Simulation summary

ZrSnSe4 (P-4m2), at 1 GPa
functional: DFT (PBE)
density of states within about 0.2 eV of the Fermi energy: 0.207 states/eV per atom

hexagonal ordered W0.5Mo0.5N (P-6m2), ordered P-6m2 structure with 25% unlike-atom pairs
functional: DFT (PBEsol)
density of states within about 0.4 eV of the Fermi energy: 0.562 states/eV per atom

trigonal ordered AgGa0.5Al0.5O2 (P-3m1)
functional: SevenNet-l3i5 (machine-learned potential)
bulk elastic modulus: 145 GPa

ZrTaC2 (R-3m), +2.4% uniaxial strain along [0001]
functional: PET-OMat-S (machine-learned potential)
cell volume per atom: 12 Å^3/atom

Pb1 Te1, sheet, at the lattice parameters of SnTe
functional: DFT-LDA
computed Eg: 1.0 eV

Ga2TeSe, sheet
functional: HSE06@PBE
computed lowest direct bandgap: 1.842 eV

hexagonal As1 Ba1 Li1 (P-6m2), -1.2% (0001) biaxial strain
functional: r2SCAN meta-GGA
energy difference ΔE with respect to the unstrained lattice: 2.879 meV/atom
average of the two in-plane principal stresses (tension taken as positive): -1.249 GPa

tetragonal C2 Cr1 Ta1 (P4/mmm), at the lattice parameters of VTaC2
functional: DFT (PBE)
density of states within about 0.2 eV of the Fermi energy: 0.518 states/eV per atom
mean Fermi speed: 3.369 10⁵ m/s
spin polarization around the Fermi energy: 44.94 %
isotropic shear modulus μ (Hill approximation): 183.9 GPa
modulus of elasticity (Hill average): 450.8 GPa
elastic stiffness constant C11: 545.4 GPa

NaCl-type ScBi
functional: r2SCAN meta-GGA
cell volume per atom: 27 Å^3/atom

tetragonal ordered Ga0.25In0.25Al0.5N (P4/mmm), under 2 GPa pressure
functional: PBE+D3
remark: doubtful
hole effective mass (harmonic mean over directions): 0.448 m0

wurtzite GaN (P63mc)
functional: HSE03
computed Eg: 3.0 eV
experiment: band gap 3.39 eV (wurtzite, 298 K)

hexagonal Bi1 Hg2 K2 Sb1 (P-6m2), under 2 GPa pressure
functional: DFT (PBEsol)
volumetric change: -10.33 %